Computed values

clean Si(100)-p(2×2) with buckled dimers, surface Si atom (bonded to 3 Si, and to Ga of the adsorbate; 0.4 Å below the adsorbate-free surface's top heavy atom) beside intact adsorbed GaCl3, adsorbate coverage of 0.85 per nm² by r²SCAN ΔSCF on r²SCAN+rVV10 geometries (remark: its lab check passed, but had no case like this; partly dissociated, with a bond stretched by over 18%; at best metastable, as a reacted form is lower) → core-level Si 2p3/2 binding energy (from the vacuum level of the adsorbate-free surface, calibrated to one measured line) 104.79 eV, core-level Si 2p3/2 binding-energy shift (relative to the substrate's own line) 0.54 eV, initial-state part of the Si 2p3/2 shift (relative to the substrate's own line) 0.57 eV, final-state (screening) part of the Si 2p3/2 shift (relative to the substrate's own line) -0.03 eV
α-cristobalite SiO$_2$(101) surface with 4.9 single silanol groups per nm², Si atom (in a molecule with no bond to the surface; bonded to N and 3 C) of intact adsorbed SiMe3(NEt2), adsorbate coverage of 0.61 per nm² by r²SCAN ΔSCF on r²SCAN+rVV10 geometries (remark: its lab check passed, but had no case like this) → core-level Si 2p3/2 binding energy (from the vacuum level of the adsorbate-free surface, calibrated to one measured line) 105.95 eV, core-level Si 2p3/2 binding-energy shift (relative to the substrate's own line) -2.70 eV, initial-state part of the Si 2p3/2 shift (relative to the substrate's own line) -2.17 eV, final-state (screening) part of the Si 2p3/2 shift (relative to the substrate's own line) -0.53 eV